Simulation summary

Mg2AsCl (R3m), (11-20)-oriented surface, 10.9 Å thick
functional: PBE+D3
ionization potential: 4.54 eV

ordered WSe1.5Te0.5 (Pmc21), 2D sheet, 1L
functional: DFT (r2SCAN)
remark: doubtful
electron affinity: 3.75 eV

YScInN3 (P3m1)
functional: PET-OMAD-S (machine-learned potential)
remark: without LO-TO splitting
maximum zone-center phonon frequency (no LO-TO splitting): 599 cm^-1

ordered PbS0.5Se0.5 (R-3m), (11-20)-oriented surface, 4.3 Å thick
functional: DFT (PBEsol)
ionization potential: 4.73 eV